Relaxed structures from a DFT study of a Si vacancy near the interface of HfO2/SiO2 on Si0.5Ge0.5(001) strained to Si

They can include metastable forms and reference structures, such as a clean host or a free molecule. Learned potentials proposed many of the starting structures, and made any amorphous part.

A periodic cell (Ge40H4Hf33O130Si81, charge -3, net moment 1 μB), relaxed in r2SCAN:
288
Lattice="10.8885 0 0 0 10.8885 0 1.0953 -0.3708 38.3968" pbc="T T T"
O 8.308 8.1 0.021
Si 4.019 3.852 0.178
Si 9.445 9.259 0.152
Si 4.02 9.424 0.246
Si 1.586 1.731 0.277
Si 1.956 7.046 0.262
Si 7.195 6.961 0.357
Si 7.461 1.791 0.451
Si 9.086 3.601 0.462
Si 2.816 0.079 1.505
Si 0.184 8.105 1.459
Ge 5.591 8.217 1.548
Si 8.456 0.025 1.592
Si 5.626 2.726 1.566
Si 3.01 5.477 1.592
Ge 0.059 2.784 1.68
Si 8.271 5.399 1.702
Si 4.234 1.361 2.932
Ge 1.528 9.509 2.908
Ge 1.535 4.172 2.993
Ge 4.313 6.828 3.047
Si 9.739 6.774 2.952
Ge 7.002 9.584 2.977
Ge 9.741 1.304 3.126
Ge 6.896 4.072 3.106
Si 2.948 2.769 4.333
Si 8.359 8.138 4.333
Si 5.559 -0.002 4.38
Si 0.192 5.52 4.422
Si 2.868 8.165 4.38
Si 8.36 2.731 4.453
Ge 0.256 10.84 4.488
Ge 5.539 5.414 4.558
Ge 1.623 1.438 5.822
Ge 6.949 1.365 5.781
Si 9.76 4.101 5.804
Ge 1.778 6.604 5.837
Ge 7.006 6.833 5.843
Ge 9.702 9.45 5.811
Si 4.24 9.493 5.793
Ge 3.888 4.288 5.948
Ge 5.515 2.812 7.146
Si 2.949 0.008 7.198
Si 8.363 0.012 7.197
Si 0.312 2.87 7.244
Si 8.393 5.437 7.201
Ge 0.284 8.043 7.182
Si 5.491 8.066 7.244
Ge 1.94 4.439 8.422
Si 9.758 1.413 8.53
Ge 4.272 1.387 8.632
Ge 6.974 4.098 8.591
Si 4.053 6.588 8.564
Ge 9.736 6.772 8.649
Ge 1.573 9.521 8.597
Ge 6.986 9.478 8.553
Si 11.014 -0.014 9.938
Si 8.359 2.695 9.947
Ge 5.685 0.003 10.016
Si 2.948 2.859 9.956
Ge 0.289 5.381 10.002
Si 5.564 5.447 9.983
Si 2.953 8.123 9.969
Si 8.368 8.178 10.012
Ge 1.569 1.386 11.197
Ge 9.659 4.074 11.37
Ge 6.972 6.789 11.368
Ge 1.571 6.852 11.432
Ge 4.297 9.498 11.39
Si 9.691 9.542 11.421
Ge 7.049 1.38 11.474
Si 4.319 4.09 11.454
Si 2.93 0.086 12.622
Ge 11.057 2.629 12.683
Si 2.98 5.503 12.805
Si 8.32 5.456 12.789
Si 11.056 8.194 12.804
Si 8.348 -0.055 12.898
Si 5.643 2.732 12.876
Ge 5.674 8.159 12.895
Ge 1.564 4.06 14.006
Ge 1.627 9.611 14.038
Si 4.255 1.299 14.143
Ge 9.762 1.278 14.245
Si 9.699 6.807 14.153
Ge 6.99 4.116 14.303
Ge 4.214 6.862 14.372
Ge 7.043 9.51 14.461
Si 10.912 5.21 15.335
Si 2.653 2.498 15.363
Si 0.56 0.188 15.522
Si 8.723 2.973 15.48
Si 3.278 8.781 15.525
Si 5.066 10.425 15.503
Si 5.856 5.761 15.645
Si 8.269 7.814 15.753
O 1.577 1.401 15.937
O 9.836 4.098 15.964
O 7.058 6.774 16.098
H 0.773 5.862 16.434
O 3.123 3.275 16.724
O 8.188 2.204 16.826
H 5.298 0.018 16.899
O 2.521 8.691 17.019
O 11.231 10.282 16.953
O 5.15 5.399 17.075
O 8.975 8.035 17.24
Si 1.319 9.37 17.892
Si 7.894 2.698 18.332
Si 2.64 3.33 18.265
O 6.515 3.541 18.262
O 10.091 5.873 18.325
O 1.114 3.929 18.387
Si 5.342 4.632 18.468
Si 9.837 7.465 18.497
O 11.266 8.224 18.551
O 9.271 3.431 18.831
O 2.732 1.853 18.894
O 3.857 4.175 18.966
Si 10.554 4.45 18.968
O 1.995 10.23 19.09
O 7.477 1.464 19.267
O 5.96 5.559 19.647
Si 2.14 0.745 19.901
O 9.038 7.695 19.927
O 0.647 1.291 20.268
O 6.734 10.014 20.266
Si 7.608 0.485 20.533
O 10.781 4.696 20.542
O 9.214 0.219 20.655
Si 6.431 5.158 21.148
O 3.003 0.59 21.245
Si 10.418 1.009 21.371
O 7.878 4.509 21.411
Si 9.255 7.953 21.519
Hf 6.055 8.765 21.618
O 5.333 4.126 21.785
O 6.43 6.633 21.847
O 10.447 8.899 21.847
O 7.209 1.122 21.95
O 3.317 5.724 22.025
O 10.035 2.388 22.209
Hf 9.782 4.436 22.162
O 4.191 8.204 22.2
O 9.374 6.553 22.394
O 7.923 8.545 22.352
O 2.881 3.133 22.5
O 1.594 7.654 22.476
Si 3.942 4.328 22.554
O 10.976 0.226 22.675
Si 3.061 7.159 22.701
O 5.489 10.217 22.879
Hf 3.201 1.081 23.192
Hf 0.73 9.209 23.427
O 11.334 4.767 23.488
O 2.605 9.931 23.594
Hf 7.635 6.622 23.655
Hf 6.67 0.807 23.837
O 5.072 1.95 23.78
O 1.531 1.786 24.027
O 3.915 4.545 24.219
O 6.504 5.009 24.158
Hf 10.432 1.511 24.292
O 8.43 1.994 24.321
O 8.89 4.86 24.281
O 3.39 7.187 24.374
O 5.923 7.608 24.352
Hf 4.467 9.185 24.413
Hf 1.902 3.738 24.55
O 11.494 7.809 24.967
Hf 10.484 6.001 25.058
O 8.765 7.456 25.106
O 10.64 10.573 25.072
O 6.21 10.138 25.22
O 3.732 0.36 25.295
Hf 7.513 3.593 25.335
Hf 5.076 5.938 25.317
O 10.995 3.054 25.611
O 6.59 1.672 25.845
O 1.418 5.478 25.807
Hf 4.504 2.271 25.855
O 2.68 3.018 26.344
O 5.617 4.042 26.292
Hf 2.18 7.327 26.332
O 3.723 8.801 26.324
O 6.715 6.31 26.653
O 3.795 6.051 26.846
O 8.577 9.797 26.845
O 9.818 6.01 26.935
Hf 6.767 -0.201 27.071
Hf 8.31 7.62 27.09
Hf 10.51 10.4 27.116
O 1.44 0.769 27.168
O 8.012 3.776 27.224
O 1.287 9.121 27.181
Hf 3.044 10.524 27.179
O 9.912 1.438 27.378
Hf 0.934 2.715 27.509
O 4.696 0.899 27.624
O 6.484 8.841 27.878
Hf 6.513 4.937 28.206
O 9.989 7.989 28.315
O 1.962 6.923 28.397
O 7.252 1.157 28.519
O 10.374 3.923 28.54
Hf 8.866 2.505 28.689
O 2.191 3.853 28.692
O 4.883 3.736 28.817
Hf 3.398 5.487 28.827
O 8.039 6.196 28.863
Hf 9.965 5.874 29.053
O 5.243 6.42 29.177
O 2.784 9.747 29.153
O 10.631 10.345 29.21
Hf 0.859 8.531 29.286
Hf 5.567 1.911 29.48
O 0.936 1.88 29.676
O 7.292 3.494 29.713
Hf 5.768 8.357 29.7
O 5.399 10.511 29.976
O 3.715 1.527 30.198
O 11.067 6.966 30.424
Hf 2.362 2.999 30.531
O 9.281 1.898 30.589
O 2.937 5.152 30.726
O 7.387 8.236 30.679
Hf 3.591 10.378 30.821
Hf 10.906 0.509 30.902
O 9.533 4.683 31.067
O 4.395 8.491 31.201
O 0.963 9.379 31.204
O 5.843 2.523 31.543
Hf 7.922 3.258 31.698
O 1.953 0.877 31.923
O 1.057 3.715 31.973
Si 7.717 8.424 32.248
Si 10.572 4.522 32.283
O 3.502 3.395 32.401
O 7.074 4.942 32.391
O 9.18 7.868 32.507
Hf 11.175 7.894 32.46
O 9.881 0.102 32.589
O 2.393 7.233 32.587
O 7.462 9.969 32.631
Si 4.84 2.618 32.832
Hf 2.514 5.203 32.786
O 7.807 1.72 32.932
O 11.233 5.837 32.939
O 3.217 9.855 33.019
O 6.51 7.605 33.064
Si 8.409 0.264 33.237
O 4.272 1.131 33.196
Si 2.758 0.493 33.307
O 4.732 5.964 33.262
Hf 4.058 7.971 33.276
O 9.77 3.594 33.381
Si 6.382 5.954 33.409
O 5.448 3.33 34.168
O 11.186 8.741 34.251
O 1.929 0.794 34.621
O 2.452 5.217 34.742
O 7.193 5.855 34.819
O 8.27 0.083 34.858
Si 9.989 3.445 35.048
O 3.424 7.631 35.131
O 11.515 2.89 35.381
O 8.785 2.522 35.564
O 3.491 2.553 35.63
O 9.649 4.931 35.567
O 9.259 7.479 35.55
Si 5.119 2.808 35.704
Si 10.754 8.155 35.691
O 6.199 1.57 35.816
Si 1.964 1.962 35.762
Si 8.494 6.069 35.79
Si 2.45 6.468 35.77
Si 7.812 1.251 35.883
O 11.825 6.99 36.021
O 10.818 9.22 36.941
O 5.458 3.794 36.953
O 1.88 1.249 37.206
O 2.86 5.895 37.228
O 7.885 5.968 37.284
O 8.147 0.784 37.374
H 5.716 9.6 37.391
H 10.622 3.633 37.505
O 4.005 7.928 38.201
O 3.928 2.37 38.369

A periodic cell (Ge40H4Hf33O130Si81, charge -2), relaxed in r2SCAN:
288
Lattice="10.8885 0 0 0 10.8885 0 1.0953 -0.3708 38.3968" pbc="T T T"
O 8.304 8.124 0.02
Si 4.02 3.865 0.183
Si 9.452 9.274 0.162
Si 4.022 9.439 0.249
Si 1.59 1.742 0.288
Si 1.961 7.062 0.27
Si 7.201 6.978 0.365
Si 7.469 1.811 0.457
Si 9.101 3.619 0.456
Si 2.822 0.096 1.519
Si 0.193 8.115 1.463
Si 8.465 0.044 1.59
Si 5.629 2.757 1.564
Si 3.011 5.49 1.601
Ge 5.59 8.232 1.553
Ge 0.065 2.802 1.688
Si 8.294 5.419 1.696
Si 4.238 1.396 2.939
Ge 1.528 9.526 2.917
Ge 1.539 4.193 3.009
Si 9.748 6.793 2.958
Ge 7.007 9.608 2.968
Ge 9.742 1.325 3.129
Ge 6.914 4.1 3.09
Ge 4.306 6.844 3.056
Si 8.374 8.174 4.322
Si 5.578 0.043 4.364
Si 8.347 2.744 4.447
Si 2.903 2.751 4.355
Si 0.154 5.492 4.431
Si 2.909 8.228 4.39
Ge 0.245 -0.034 4.49
Ge 5.622 5.49 4.537
Ge 6.963 1.379 5.797
Si 9.708 4.102 5.828
Ge 1.538 6.851 5.782
Ge 9.658 9.513 5.819
Si 4.271 9.578 5.788
Ge 1.609 1.403 5.864
Ge 4.167 4.119 5.857
Ge 7.056 6.886 5.862
Si 8.337 0.031 7.211
Ge 5.584 2.742 7.239
Si 11.066 2.757 7.236
Si 8.387 5.465 7.244
Si 5.594 8.224 7.222
Si 2.926 -0.035 7.255
Si 2.901 5.581 7.265
Ge 11.078 8.196 7.257
Si 9.73 1.335 8.589
Ge 1.537 4.174 8.623
Ge 6.94 4.165 8.638
Si 4.114 7.066 8.648
Ge 6.987 9.577 8.629
Ge 4.262 1.344 8.677
Ge 9.718 6.802 8.687
Ge 1.777 9.294 8.709
Si 8.329 2.696 10.009
Si 2.935 2.819 9.996
Si 5.484 5.587 10.015
Si 8.35 8.209 10.039
Si 11.092 10.769 9.966
Ge 5.559 -0.078 10.151
Ge 11.172 5.565 10.172
Ge 1.564 1.336 11.236
Ge 1.835 7.184 11.246
Ge 4.029 9.163 11.181
Ge 9.646 4.1 11.373
Ge 6.944 6.845 11.415
Ge 6.993 1.368 11.487
Si 4.256 4.166 11.457
Si 9.705 9.524 11.463
Si 2.967 -0.018 12.569
Ge 11.047 2.641 12.689
Si 8.299 5.47 12.807
Si 2.903 5.601 12.768
Si 11.091 8.134 12.783
Si 8.33 -0.047 12.909
Si 5.6 2.762 12.859
Ge 5.612 8.259 12.886
Ge 1.55 4.102 13.988
Ge 1.605 9.61 14.025
Si 4.213 1.287 14.092
Ge 9.745 1.29 14.24
Si 9.684 6.83 14.161
Ge 6.956 4.129 14.293
Ge 4.208 6.877 14.352
Ge 7.028 9.524 14.476
Si 2.63 2.512 15.326
Si 10.879 5.216 15.331
Si 0.556 0.204 15.506
Si 8.697 2.988 15.47
Si 3.269 8.789 15.507
Si 5.047 10.455 15.494
Si 5.846 5.788 15.634
Si 8.248 7.835 15.761
O 1.55 1.433 15.941
O 9.806 4.105 15.98
O 7.049 6.782 16.13
H 0.739 5.855 16.442
O 3.121 3.286 16.697
O 8.15 2.234 16.83
H 5.253 0.068 16.889
O 11.225 10.294 16.944
O 2.517 8.689 17.017
O 5.146 5.393 17.067
O 8.946 8.058 17.268
Si 1.309 9.368 17.862
Si 2.633 3.352 18.226
Si 7.893 2.722 18.333
O 6.512 3.563 18.343
O 1.109 3.954 18.38
O 10.065 5.898 18.361
Si 5.326 4.651 18.462
Si 9.824 7.495 18.5
O 11.256 8.242 18.562
O 9.273 3.443 18.846
O 2.709 1.875 18.874
Si 10.551 4.468 18.949
O 3.842 4.182 18.962
O 1.976 10.231 19.078
O 7.517 1.48 19.286
O 5.914 5.604 19.652
Si 2.097 0.758 19.837
O 9.045 7.741 19.958
O 0.604 1.303 20.23
O 6.712 10.071 20.321
O 10.782 4.698 20.54
Si 7.578 0.549 20.578
O 9.167 0.25 20.807
Si 6.403 5.187 21.132
O 2.964 0.607 21.202
Si 10.434 1.04 21.388
O 7.857 4.546 21.411
Si 9.232 7.987 21.544
Hf 6.037 8.789 21.623
O 5.318 4.146 21.789
O 6.401 6.652 21.862
O 10.384 8.956 21.949
O 7.105 1.221 21.969
O 3.289 5.763 22.003
Hf 9.757 4.47 22.126
O 10.062 2.416 22.248
O 4.184 8.238 22.239
O 9.363 6.577 22.411
O 7.884 8.555 22.38
O 2.867 3.156 22.511
Si 3.918 4.367 22.528
O 1.582 7.701 22.489
O 11.103 0.29 22.668
Si 3.046 7.188 22.708
O 5.448 10.263 22.901
Hf 3.164 1.042 23.103
O 11.317 4.816 23.478
Hf 0.726 9.242 23.459
O 2.623 9.963 23.621
Hf 7.614 6.626 23.654
Hf 6.608 0.854 23.849
O 4.926 1.951 23.904
O 1.621 1.821 24.079
O 3.87 4.6 24.189
O 6.497 5.003 24.16
Hf 10.465 1.548 24.283
O 8.437 1.981 24.342
O 8.886 4.868 24.292
O 3.375 7.206 24.385
O 5.913 7.61 24.387
Hf 4.478 9.192 24.446
Hf 1.872 3.834 24.504
O 11.491 7.836 24.996
Hf 10.456 6.038 25.057
O 8.755 7.456 25.115
O 10.662 10.608 25.064
O 6.25 10.153 25.221
Hf 7.535 3.608 25.344
Hf 5.07 5.925 25.32
O 3.746 0.34 25.398
O 11.025 3.077 25.593
O 1.405 5.487 25.797
O 6.605 1.676 25.87
Hf 4.567 2.199 26.041
O 2.745 3.017 26.235
O 5.617 4.013 26.273
Hf 2.186 7.322 26.341
O 3.744 8.777 26.357
O 6.727 6.278 26.662
O 3.787 6.027 26.842
O 9.818 6.004 26.937
O 8.631 9.775 26.852
Hf 6.848 -0.233 27.081
Hf 8.328 7.589 27.109
Hf 10.552 10.424 27.119
O 1.484 0.778 27.179
O 8.026 3.763 27.238
O 1.311 9.126 27.201
Hf 3.052 10.478 27.233
O 9.952 1.455 27.369
Hf 0.969 2.719 27.489
O 4.721 0.901 27.684
O 6.515 8.832 27.886
Hf 6.539 4.92 28.226
O 10.002 7.954 28.348
O 1.977 6.913 28.403
O 7.294 1.143 28.519
O 10.419 3.921 28.529
O 2.267 3.801 28.649
Hf 8.907 2.502 28.711
O 4.932 3.685 28.799
Hf 3.41 5.478 28.829
O 8.053 6.179 28.879
Hf 9.985 5.861 29.082
O 5.254 6.4 29.179
O 2.801 9.73 29.202
O 10.649 10.341 29.204
Hf 0.861 8.518 29.313
Hf 5.626 1.889 29.54
O 0.952 1.875 29.673
O 7.329 3.476 29.735
Hf 5.789 8.341 29.718
O 5.442 10.504 29.998
O 3.753 1.519 30.218
O 11.098 6.941 30.438
Hf 2.382 2.98 30.532
O 9.31 1.889 30.601
O 2.93 5.121 30.71
O 7.405 8.213 30.692
Hf 10.927 0.497 30.917
Hf 3.636 10.377 30.855
O 9.565 4.677 31.058
O 4.428 8.483 31.213
O 0.937 9.367 31.219
O 5.87 2.522 31.567
Hf 7.955 3.255 31.731
O 1.97 0.864 31.924
O 1.076 3.694 31.977
Si 10.597 4.51 32.283
Si 7.736 8.405 32.264
O 3.521 3.387 32.398
O 7.094 4.939 32.397
O 9.196 7.84 32.516
Hf 11.189 7.878 32.489
O 9.902 0.102 32.602
O 2.416 7.22 32.586
O 7.491 9.953 32.635
Si 4.854 2.611 32.849
Hf 2.535 5.191 32.799
O 7.822 1.703 32.935
O 11.258 5.819 32.947
O 3.231 9.845 33.02
O 6.523 7.596 33.077
O 4.284 1.118 33.191
Si 8.429 0.251 33.253
Si 2.768 0.484 33.319
O 4.746 5.952 33.262
Hf 4.075 7.958 33.297
O 9.77 3.59 33.37
Si 6.396 5.942 33.422
O 5.457 3.329 34.178
O 11.199 8.739 34.263
O 1.938 0.784 34.628
O 2.468 5.211 34.749
O 7.203 5.845 34.829
O 8.275 0.076 34.87
Si 9.994 3.44 35.048
O 3.434 7.621 35.137
O 11.521 2.883 35.366
O 3.496 2.548 35.623
O 8.786 2.519 35.551
O 9.659 4.928 35.558
O 9.27 7.476 35.552
Si 5.123 2.808 35.717
Si 10.764 8.152 35.706
O 6.202 1.569 35.82
Si 1.97 1.958 35.768
Si 8.506 6.066 35.8
Si 2.458 6.459 35.784
Si 7.815 1.25 35.891
O 11.832 6.98 36.02
O 10.836 9.22 36.945
O 5.458 3.804 36.955
O 1.883 1.256 37.214
O 2.873 5.896 37.239
O 7.901 5.968 37.293
O 8.154 0.798 37.382
H 5.714 9.618 37.394
H 10.641 3.642 37.497
O 4.003 7.946 38.197
O 3.932 2.38 38.366

A periodic cell (Ge40H4Hf33O130Si81, charge -1, net moment 1 μB), relaxed in r2SCAN:
288
Lattice="10.8885 0 0 0 10.8885 0 1.0953 -0.3708 38.3968" pbc="T T T"
O 8.306 8.131 0.026
Si 9.459 9.274 0.149
Si 4.03 3.866 0.171
Si 4.038 9.439 0.244
Si 1.597 1.744 0.277
Si 1.97 7.059 0.262
Si 7.482 1.808 0.437
Si 9.119 3.617 0.439
Si 7.214 6.974 0.357
Si 0.196 8.113 1.449
Si 2.833 0.102 1.504
Si 5.641 2.747 1.544
Ge 5.604 8.229 1.548
Si 8.476 0.047 1.582
Si 3.02 5.489 1.594
Ge 0.072 2.797 1.683
Si 8.323 5.417 1.682
Si 4.249 1.394 2.929
Ge 1.526 9.534 2.884
Ge 1.541 4.193 2.999
Ge 4.315 6.843 3.043
Si 9.764 6.797 2.96
Ge 7.019 9.612 2.962
Ge 9.75 1.323 3.124
Ge 6.941 4.084 3.056
Si 2.913 2.758 4.338
Si 2.903 8.244 4.348
Si 8.376 8.171 4.319
Si 5.578 0.032 4.36
Si 8.358 2.74 4.441
Si 0.175 5.5 4.438
Ge 0.253 -0.04 4.475
Ge 5.65 5.47 4.487
Ge 1.61 1.411 5.841
Ge 6.97 1.37 5.786
Si 9.708 4.113 5.822
Ge 4.163 4.152 5.821
Ge 1.616 6.835 5.775
Ge 7.013 6.907 5.838
Si 4.282 9.531 5.77
Ge 9.674 9.507 5.815
Si 2.97 -0.01 7.206
Si 8.302 -0.014 7.202
Si 0.207 2.791 7.219
Ge 5.592 2.778 7.195
Si 8.347 5.481 7.213
Si 5.348 7.971 7.217
Ge 0.212 8.152 7.222
Si 3.183 5.793 7.264
Si 9.688 1.371 8.542
Ge 1.69 4.255 8.498
Ge 6.891 9.424 8.515
Ge 4.266 1.388 8.641
Ge 6.825 4.28 8.633
Ge 1.723 9.399 8.633
Ge 9.694 6.813 8.655
Si 11.048 -0.064 9.945
Ge 5.669 -0.012 10.016
Si 8.281 2.753 9.963
Si 2.947 2.857 9.973
Ge 11.126 5.448 10.031
Si 5.289 5.735 10.016
Si 3.248 7.853 9.968
Si 8.311 8.2 10.011
Ge 1.552 1.382 11.193
Ge 9.633 4.087 11.367
Ge 6.924 6.811 11.382
Ge 1.633 6.854 11.426
Ge 4.299 9.466 11.396
Si 9.672 9.539 11.415
Ge 7.02 1.383 11.474
Si 4.282 4.157 11.459
Si 2.905 0.071 12.611
Ge 11.041 2.64 12.68
Si 8.291 5.461 12.788
Si 11.055 8.192 12.774
Si 8.34 -0.041 12.906
Si 5.615 2.75 12.852
Si 2.941 5.489 12.869
Ge 5.697 8.204 12.944
Ge 1.517 4.055 14.044
Ge 1.603 9.61 14.027
Si 4.228 1.309 14.118
Si 9.68 6.824 14.136
Ge 9.748 1.299 14.246
Ge 6.96 4.119 14.289
Ge 4.21 6.884 14.376
Ge 7.044 9.553 14.506
Si 10.864 5.224 15.346
Si 2.628 2.49 15.368
Si 0.539 0.188 15.515
Si 8.688 2.986 15.484
Si 3.265 8.796 15.519
Si 5.044 10.461 15.51
Si 5.851 5.775 15.641
Si 8.262 7.836 15.76
O 1.576 1.375 15.954
O 9.779 4.125 15.978
O 7.064 6.776 16.087
H 0.72 5.888 16.441
O 3.116 3.273 16.719
O 8.148 2.221 16.828
H 5.242 0.076 16.902
O 11.192 10.264 16.931
O 2.498 8.692 17.005
O 5.158 5.391 17.068
O 8.959 8.049 17.253
Si 1.292 9.367 17.87
Si 7.883 2.709 18.341
Si 2.625 3.356 18.255
O 6.496 3.54 18.315
O 10.058 5.891 18.35
O 1.099 3.956 18.37
Si 5.33 4.645 18.472
Si 9.819 7.485 18.51
O 11.254 8.229 18.559
O 9.264 3.441 18.829
O 2.707 1.884 18.9
O 3.838 4.2 18.962
Si 10.541 4.464 18.963
O 1.969 10.247 19.054
O 7.508 1.465 19.281
O 5.939 5.591 19.645
Si 2.09 0.757 19.857
O 9.034 7.741 19.948
O 0.594 1.292 20.232
O 6.702 10.061 20.318
O 10.777 4.695 20.542
Si 7.568 0.537 20.583
O 9.161 0.244 20.796
Si 6.415 5.183 21.139
O 2.957 0.585 21.21
Si 10.422 1.032 21.395
O 7.864 4.53 21.401
Si 9.232 7.986 21.541
Hf 6.034 8.789 21.641
O 5.321 4.145 21.779
O 6.416 6.653 21.853
O 10.402 8.945 21.918
O 7.1 1.214 21.969
O 3.291 5.754 21.998
Hf 9.757 4.463 22.143
O 10.059 2.412 22.246
O 4.18 8.229 22.217
O 9.357 6.574 22.397
O 7.894 8.563 22.38
O 2.879 3.142 22.506
Si 3.923 4.36 22.528
O 1.583 7.688 22.486
O 11.083 0.278 22.672
Si 3.048 7.18 22.703
O 5.433 10.269 22.905
Hf 3.175 1.032 23.118
O 11.324 4.812 23.474
Hf 0.725 9.23 23.455
O 2.618 9.951 23.62
Hf 7.621 6.632 23.66
Hf 6.61 0.849 23.858
O 4.933 1.954 23.91
O 1.621 1.811 24.071
O 3.874 4.597 24.185
O 6.504 5.006 24.15
Hf 10.466 1.537 24.293
O 8.439 1.976 24.338
O 8.893 4.864 24.281
O 3.382 7.204 24.379
O 5.917 7.614 24.372
Hf 1.877 3.826 24.504
Hf 4.474 9.191 24.454
O 11.496 7.826 24.992
Hf 10.464 6.029 25.063
O 8.767 7.452 25.115
O 10.666 10.596 25.065
O 6.253 10.148 25.221
Hf 7.537 3.605 25.341
Hf 5.075 5.922 25.314
O 3.748 0.335 25.387
O 11.03 3.073 25.591
O 1.414 5.478 25.796
O 6.611 1.671 25.873
Hf 4.574 2.196 26.048
O 2.75 3.008 26.23
O 5.622 4.01 26.26
Hf 2.191 7.315 26.341
O 3.75 8.771 26.359
O 6.735 6.272 26.652
O 3.794 6.022 26.837
O 9.825 5.995 26.938
O 8.634 9.769 26.852
Hf 6.85 -0.243 27.085
Hf 8.333 7.585 27.111
Hf 10.554 10.416 27.121
O 1.488 0.772 27.175
O 8.031 3.757 27.232
O 1.315 9.118 27.198
Hf 3.053 10.472 27.234
O 9.956 1.449 27.361
Hf 0.974 2.712 27.49
O 4.725 0.888 27.679
O 6.524 8.818 27.883
Hf 6.545 4.915 28.22
O 10.007 7.948 28.346
O 1.982 6.904 28.4
O 7.299 1.135 28.518
O 10.424 3.914 28.527
O 2.275 3.792 28.647
Hf 8.911 2.495 28.707
O 4.94 3.67 28.782
Hf 3.415 5.47 28.825
O 8.057 6.174 28.874
Hf 9.99 5.854 29.082
O 5.261 6.388 29.174
O 2.804 9.724 29.197
O 10.654 10.334 29.203
Hf 0.867 8.511 29.311
Hf 5.632 1.882 29.537
O 0.959 1.867 29.669
O 7.335 3.472 29.73
Hf 5.797 8.329 29.716
O 5.447 10.491 29.99
O 3.761 1.51 30.218
O 11.104 6.935 30.438
Hf 2.389 2.971 30.53
O 9.316 1.884 30.597
O 2.941 5.112 30.708
O 7.413 8.2 30.691
Hf 10.934 0.491 30.915
Hf 3.644 10.367 30.85
O 9.57 4.673 31.055
O 4.434 8.472 31.209
O 0.946 9.361 31.216
O 5.877 2.517 31.563
Hf 7.961 3.249 31.726
O 1.978 0.859 31.922
O 1.083 3.69 31.974
Si 10.605 4.506 32.278
Si 7.742 8.4 32.262
O 3.528 3.379 32.399
O 7.104 4.933 32.397
O 9.203 7.837 32.52
Hf 11.196 7.872 32.482
O 9.909 0.096 32.599
O 2.424 7.213 32.584
O 7.495 9.949 32.627
Si 4.861 2.604 32.844
Hf 2.542 5.185 32.795
O 7.829 1.7 32.935
O 11.264 5.814 32.946
O 3.24 9.838 33.017
O 6.529 7.591 33.078
Si 8.434 0.245 33.245
O 4.294 1.113 33.193
Si 2.778 0.477 33.315
O 4.753 5.945 33.263
Hf 4.084 7.952 33.291
O 9.778 3.584 33.367
Si 6.403 5.937 33.42
O 5.467 3.322 34.174
O 11.212 8.731 34.26
O 1.95 0.777 34.627
O 2.471 5.206 34.748
O 7.211 5.84 34.83
O 8.28 0.067 34.863
Si 10.003 3.433 35.04
O 3.443 7.618 35.137
O 11.531 2.879 35.363
O 3.507 2.544 35.629
O 8.8 2.511 35.554
O 9.668 4.919 35.56
O 9.281 7.469 35.557
Si 5.134 2.803 35.71
Si 10.775 8.146 35.7
O 6.213 1.567 35.828
Si 1.979 1.955 35.76
Si 8.516 6.058 35.794
Si 2.467 6.457 35.777
Si 7.826 1.242 35.881
O 11.844 6.98 36.032
O 10.841 9.221 36.94
O 5.466 3.803 36.95
O 1.888 1.258 37.212
O 2.886 5.894 37.236
O 7.914 5.961 37.292
O 8.171 0.782 37.373
H 5.73 9.616 37.39
H 10.685 3.637 37.49
O 4.017 7.945 38.209
O 3.935 2.388 38.374
